compound & system & method & remark & energy of the transition state with respect to the separated reactants [eV] \\
\hline
hydroxylated monoclinic HfO2(-111), with 2.3 terminal OH and 2.3 bridging OH per nm² & reaction O-H* + Ru(tmm)(CO)3 → O-Ru(CO)3(tmm·H)* (Ru(tmm)(CO)3 = tricarbonyl(trimethylenemethane)ruthenium), 1.31 nm² cell & r²SCAN+rVV10 & this method missed its lab check on barriers; a lower path may exist; the reference surface relaxed to a lower form; the surface rearranged as it relaxed & 0.35 \\